First-principles data

r2SCAN gives an O atom (bonded to 1 In, 1 Ga and 1 Zn; 3.55 Å from the defect) at an O vacancy (charge 0; the missing O was bonded to 2 Ga and 1 Zn; nearest metals Ga at 1.5 Å, Ga at 1.6 Å, Zn at 1.9 Å, Zn at 3.1 Å and Ga at 3.7 Å) in a-InGaZnO4 at a low density of 5.24 g/cm³ (remark: not checked against measurements; a learned potential made the glass; with the core hole its sign may differ) an initial-state O 1s core-level binding energy shift relative to the O average in the defect-free film of 0.24 eV and an initial-state contribution to the O 1s binding energy shift, referenced to the same atom with no defect present of 0.21 eV.